Simulation summary

crystal; case; functional; remark; result
splitting of Al(CH3)I2* into AlI2* and CH3* on the Al3Ta(110) surface with aluminum as the outermost layer; -; rev-vdW-DF2; "this method missed its lab check; the saddle has no imaginary mode on a rigid slab"; "forward activation barrier from the adsorbed reactant 0.67 eV; ETS − E(gas-phase reactant) -1.52 eV"
electron-attachment-induced NH3 loss from gas-phase ScCl3(NH3) giving ScCl3⁻; -; r2SCAN-D4//ωB97X-D3(BJ); not checked against measurements; thermochemical threshold Eth(0 K) -0.28 eV
clean copper (111) surface; "tricarbonyl(2,3-dimethylbutadiene)ruthenium adsorbed on a full inhibitor layer of acetylacetone (enol) (bound by Hacac → C5H7O2* + ½ H2; 2.7 per nm²), less one molecule per cell,, lateral cell area: 1.48 nm²"; optB88-vdW//r2SCAN+rVV10; "not checked against measurements; the inhibitors move aside, over an unknown barrier"; molecular adsorption energy (negative if bound) -1.15 eV
gas-phase ion-pair formation e⁻ + BCl3(PMe3) → BCl3⁻ + PMe3⁺ + e⁻; -; B2GP-PLYP-D3(BJ)//ωB97X-D3(BJ); not checked against measurements; thermochemical threshold Eth(0 K) 8.55 eV
a-HfO2 slab with 6.7 surface OH per nm²; "bis(cyclopentadienyl)dimethylhafnium adsorbed on a full inhibitor layer of aniline (bound by aniline + OH* → C6H6N* + H2O; 4.2 per nm²), less one molecule per cell,, lateral cell area: 1.19 nm²"; HSE06-D3(BJ)//r2SCAN+rVV10; "not checked against measurements; one patch of a glass that a learned potential made"; molecular adsorption energy (negative if bound) -0.85 eV
Cu_Ru substitution at the Σ3 (112)[1-10] STGB in CsCl-type RuAl; 1.15 solutes per nm² of boundary; PBEsol; not checked against measurements; E_seg at the most stable site vs. the same site type in bulk RuAl (negative if bound) -0.15 eV
F on O's site in amorphous In-Ga-Zn oxide (In:Ga:Zn = 1:3:6); at an O site originally bonded to Ga at 1.93 Å, Zn at 1.96 Å, Zn at 1.99 Å, Zn at 2.05 Å; HSE06; "a learned potential made the glass; not checked against measurements; one site in one model"; "reaction energy Er for occupying the vacant O site from ½F2 (charge state going from 0 to +1, electron chemical potential at the CBM, negative if downhill) -4.37 eV; reaction energy Er for occupying the vacant O site from ½F2 (charge state going from +2 to +1, electron chemical potential at the CBM, negative if downhill) -4.16 eV"
α-quartz germanium dioxide; iron-on-germanium substitution, μi = μi(pure element) for every species; rev-vdW-DF2 with HSE06 band edges; not checked against measurements; "formation energy for EF in the middle of the band gap 2.25 eV; energetically most favorable charge state, Fermi level halfway between VBM and CBM 0.00 e"